Computed values

DFT-r2SCAN run on triclinic Hf3Ni4As4 in P1, No. 1, substitutional Sn on the As site (site 1 of 4), 1 out of 12 finished: ΔE_sub = 1.34 eV